Computed values

According to r2SCANh, KYIn2I3Cl3 (P1) (remark: doubtful: the cell and its end members may not have kept one structure) has an excess enthalpy over a mechanical mixture of R3 KYIn2Cl6 and R3 KYIn2I6 of -5.711 meV per atom.